Simulation summary

HfO2(001) (monoclinic, hydroxylated, bridging OH at 7.6 nm⁻²), C atom (bonded to H, 2 C and Hf, and to Hf of the surface) of intact adsorbed HfCp(NMe2)3, 0.95 nm⁻² coverage; HSE06 ΔSCF on r2SCAN+rVV10 geometries (remark: its lab check passed, but had no case like this; partly dissociated, with a bond stretched by over 18%; at best metastable, as a reacted form is lower); C 1s core ionization energy (relative to the vacuum level of the surface with no adsorbate, calibrated using one experimental peak): 288.75 eV
beta-Si3N4 (0001) (clean surface), C atom (bonded to O and W; one of 3 alike) of intact adsorbed W(CO)6, 0.67 nm⁻² coverage; r2SCAN ΔSCF on r2SCAN+rVV10 geometries (remark: its lab check passed, but had no case like this; the surface is metastable, as it has a lower form); C 1s core ionization energy (relative to the vacuum level of the surface with no adsorbate, calibrated using one experimental peak): 290.21 eV
pristine copper (111) substrate, C atom (in C10H14CuO4; bonded to 3 H and C; one of 4 alike) of the adsorbed product of the step Cu(acac)2 → Cu(acac)* + acac*, 1.14 nm⁻² coverage; RPBE ΔSCF on r2SCAN+rVV10 geometries (remark: its lab check passed, but had no case like this; the product may have lower forms; the hole is probably overscreened in this small cell); C 1s binding energy (referenced to the Fermi level, calibrated to one measured line): 284.86 eV
distorted cubic TaN(100) without adsorbates, C atom (bonded to 2 C and 2 Co) of intact adsorbed dicobalt hexacarbonyl tert-butylacetylene, 0.65 nm⁻² coverage; r2SCAN ΔSCF on r2SCAN+rVV10 geometries (remark: its lab check passed, but had no case like this; the thin slab distorts; the surface is metastable, as it has a lower form; a lower magnetic state wasn't used; partly dissociated, with a bond stretched by over 18%; the slab is probably too thin, so it may be 0.4 eV off); C 1s binding energy (referenced to the Fermi level, calibrated to one measured line): 283.71 eV
clean C54-TiSi2(001) slab, C atom (bonded to 3 H and B, and to Ti of the surface; one of 2 alike) of intact adsorbed BMe3, 0.64 nm⁻² coverage; RPBE ΔSCF on r2SCAN+rVV10 geometries (remark: its lab check passed, but had no case like this; the thin slab distorts; the surface is metastable, as it has a lower form; a bond of the surface opens); C 1s binding energy (referenced to the Fermi level, calibrated to one measured line): 284.30 eV
Ru(0001), with a full layer of H in fcc hollows, C atom (in a molecule with no bond to the surface; bonded to H, 2 C and Ru; one of 8 alike) of intact adsorbed Ru(EtCp)2, coverage 0.99 per nm²; RPBE ΔSCF on r2SCAN+rVV10 geometries (remark: its lab check passed, but had no case like this; the hole is probably overscreened in this small cell); C 1s binding energy (referenced to the Fermi level, calibrated to one measured line): 284.36 eV
clean (100) surface of germanium with p(2×2) ordering of buckled dimers, C atom (bonded to 3 H and N; one of 6 alike) of intact adsorbed ZrCp(NMe2)3, 0.78 nm⁻² coverage; r2SCAN ΔSCF on r2SCAN+rVV10 geometries (remark: its lab check passed, but had no case like this); C 1s core ionization energy (relative to the vacuum level of the surface with no adsorbate, calibrated using one experimental peak): 290.82 eV
amorphous Al2O3 bearing 7.2 OH groups per square nanometer, C atom (bonded to 2 H and 2 C; C-C 1.53 to 1.54 Å) of intact adsorbed BuPO3H2, 0.45 nm⁻² coverage; PBEsol ΔSCF on r2SCAN+rVV10 geometries (remark: its lab check passed, but had no case like this; one small patch, and a learned potential made the glass; the surface is metastable, as it has a lower form); C 1s core ionization energy (relative to the vacuum level of the surface with no adsorbate, calibrated using one experimental peak): 290.56 eV
pristine tantalum (110) substrate, C atom (in C2H6Ga; bonded to 3 H and Ga, and to Ta of the surface) of the adsorbed product of the step GaMe3 → GaMe2* + Me*, 0.81 nm⁻² coverage; PBEsol ΔSCF on r2SCAN+rVV10 geometries (remark: its lab check passed, but had no case like this; the product may have lower forms); C 1s binding energy (referenced to the Fermi level, calibrated to one measured line): 283.73 eV
Mo(110), with half a layer of O in threefold hollows (2×1), C atom (in C4H10O3P; bonded to 2 H, C and P) of reacted BuPO3H2 (split into C4H10O3P (on Mo) and H (on O)), coverage 0.55 per nm²; RPBE ΔSCF on r2SCAN+rVV10 geometries (remark: its lab check passed, but had no case like this; other products may be lower); C 1s binding energy (referenced to the Fermi level, calibrated to one measured line): 285.35 eV
pristine (-111) facet of m-ZrO2, C atom (bonded to 3 H and N; C-N 1.46 Å; one of 7 alike) of intact adsorbed Ti(NMe2)4, 0.75 nm⁻² coverage; r2SCAN ΔSCF on r2SCAN+rVV10 geometries (remark: its lab check passed, but had no case like this); C 1s core ionization energy (relative to the vacuum level of the surface with no adsorbate, calibrated using one experimental peak): 290.31 eV
α-cristobalite SiO2 (101) with silanol number α_OH = 4.9 nm⁻² (single silanols), C atom (in C13H17O4Zr; bonded to 3 H and O) of the adsorbed product of the step O-Zr(MeCp)2(OMe)* + O3 → O-Zr(MeCp)(OMe)(MeCpO3)* (earlier: Zr(MeCp)2Me(OMe) binds at O-H and loses Me as CH4), 0.61 nm⁻² coverage; r2SCAN ΔSCF on r2SCAN+rVV10 geometries (remark: its lab check passed, but had no case like this; the product may have lower forms); C 1s core ionization energy (relative to the vacuum level of the surface with no adsorbate, calibrated using one experimental peak): 292.37 eV
pristine cobalt (0001) substrate, C atom (bonded to O and Co, and to 3 Co of the surface; one of 2 alike) of intact adsorbed CoCp(CO)2, 1.19 nm⁻² coverage; PBEsol ΔSCF on r2SCAN+rVV10 geometries (remark: its lab check passed, but had no case like this); C 1s binding energy (referenced to the Fermi level, calibrated to one measured line): 285.59 eV
clean TiN(100), C atom (in CH3; bonded to 3 H, and to Ti of the surface) of the adsorbed product of the step GaMe3 → GaMe2* + Me*, 0.86 nm⁻² coverage; RPBE ΔSCF on r2SCAN+rVV10 geometries (remark: its lab check passed, but had no case like this; the program warned about the relaxation's electronic state; the product may have lower forms); C 1s binding energy (referenced to the Fermi level, calibrated to one measured line): 283.08 eV
pristine palladium (111) substrate, C atom (in C2H5; bonded to 2 H and C, and to Pd of the surface) of the adsorbed product of the step ZnEt2 → ZnEt* + Et*, 0.95 nm⁻² coverage; r2SCAN ΔSCF on r2SCAN+rVV10 geometries (remark: its lab check passed, but had no case like this; the product may have lower forms); C 1s binding energy (referenced to the Fermi level, calibrated to one measured line): 283.11 eV
Pt(111)-(2×2) with 0.25 ML of O in fcc sites, C atom (in C8H10O2Ru; bonded to O and Ru, and to Pt of the surface; one of 2 alike) of the adsorbed product of the step Ru(dmbd)(CO)3 → Ru(dmbd)(CO)2* + CO* (dmbd = 2,3-dimethylbutadiene), 0.94 nm⁻² coverage; RPBE ΔSCF on r2SCAN+rVV10 geometries (remark: its lab check passed, but had no case like this; the program warned about the relaxation's electronic state; the product may have lower forms); C 1s binding energy (referenced to the Fermi level, calibrated to one measured line): 285.53 eV
clean Cu2O(111), C atom (in C2H5; bonded to 2 H and C, and to O of the surface) of reacted GaEt3 (split into C4H10Ga (on O) and C2H5CuO (with CuO from the slab, with no bond to the surface)), 0.81 nm⁻² coverage; PBEsol ΔSCF on r2SCAN+rVV10 geometries (remark: its lab check passed, but had no case like this; another termination may be more stable; the surface is metastable, as it has a lower form; includes a rearrangement of the slab; other products may be lower); C 1s core ionization energy (relative to the vacuum level of the surface with no adsorbate, calibrated using one experimental peak): 290.94 eV
hydroxylated bixbyite In2O3(111), with 3.4 bridging OH per nm², C atom (in C9H17N2Zr; bonded to 3 H and N; 1.8 Å above the adsorbate-free surface's top heavy atom; one of 3 alike) of the adsorbed product of the step O-H* + ZrCp(NMe2)3 → O-Zr(C5H5)(NMe2)2* + HNMe2, coverage 0.56 per nm²; HSE06 ΔSCF on r2SCAN+rVV10 geometries (remark: its lab check passed, but had no case like this; the product may have lower forms); C 1s core ionization energy (relative to the vacuum level of the surface with no adsorbate, calibrated using one experimental peak): 289.89 eV
beta-Ga2O3 (010) (clean surface), C atom (bonded to O and 2 C, and to O of the surface) of intact adsorbed acetylacetone (enol), 0.73 nm⁻² coverage; r2SCAN ΔSCF on r2SCAN+rVV10 geometries (remark: its lab check passed, but had no case like this; the surface is metastable, as it has a lower form; at best metastable, as a reacted form is lower; a bond of the surface opens); C 1s core ionization energy (relative to the vacuum level of the surface with no adsorbate, calibrated using one experimental peak): 293.19 eV
hydroxylated wurtzite ZnO(10-10), with 3.0 terminal OH, 3.0 bridging OH and 3.0 H2O per nm² of surface, C atom (in C4H10AlO; bonded to 3 H and Al) of the adsorbed product of the step O-H* + AlMe2(OiPr) → O-AlMe(OiPr)* + CH4, 0.75 nm⁻² coverage; PBEsol ΔSCF on r2SCAN+rVV10 geometries (remark: its lab check passed, but had no case like this; the product may have lower forms); C 1s core ionization energy (relative to the vacuum level of the surface with no adsorbate, calibrated using one experimental peak): 288.31 eV
hydroxylated anatase TiO2(001) surface (4.7 terminal OH/nm²), C atom (in C8H26N4Zr; bonded to 3 H and N; one of 8 alike) of reacted Zr(NMe2)4 (turned into C8H26N4Zr (with H2 from the slab, on O)), 0.78 nm⁻² coverage; PBEsol ΔSCF on r2SCAN+rVV10 geometries (remark: its lab check passed, but had no case like this; the real surface's full reconstruction is left out; other products may be lower); C 1s core ionization energy (relative to the vacuum level of the surface with no adsorbate, calibrated using one experimental peak): 291.12 eV
clean GaN(10-10), C atom (bonded to 2 H and C, and to Ga of the surface) of intact adsorbed C2H4, 1.01 nm⁻² coverage; r2SCAN ΔSCF on r2SCAN+rVV10 geometries (remark: its lab check passed, but had no case like this); C 1s core ionization energy (relative to the vacuum level of the surface with no adsorbate, calibrated using one experimental peak): 288.47 eV
Si(100)-(2×1), with one F on each dimer atom, C atom (in C8H24N4Zr; bonded to 3 H and N; one of 8 alike) of reacted Zr(NMe2)4 (split into C4H12F2N2Zr (with F2 from the slab, with no bond to the surface) and 2 × C2H6N (on Si)), coverage 0.85 per nm²; r2SCAN ΔSCF on r2SCAN+rVV10 geometries (remark: its lab check passed, but had no case like this; other products may be lower); C 1s core ionization energy (relative to the vacuum level of the surface with no adsorbate, calibrated using one experimental peak): 291.01 eV
amorphous Ta2O5 bearing 4.7 OH groups per square nanometer, C atom (in C6H16HfN2; bonded to 3 H and C; one of 2 alike) of the adsorbed product of the step O-H* + O-Hf(NEtMe)3* → (O)2Hf(NEtMe)2* + HNEtMe (earlier: Hf(NEtMe)4 binds at O-H and loses NEtMe as HNEtMe), 0.79 nm⁻² coverage; r2SCAN ΔSCF on r2SCAN+rVV10 geometries (remark: its lab check passed, but had no case like this; one small patch, and a learned potential made the glass; the surface is metastable, as it has a lower form; the product may have lower forms); C 1s core ionization energy (relative to the vacuum level of the surface with no adsorbate, calibrated using one experimental peak): 289.42 eV